First-principles data

Mg₃TaRh₄ [R3̄m, rhombohedral] by r²SCAN => width of hyperbolic range 0.00 eV, mean interband ε2 from 800 to 2500 nm 42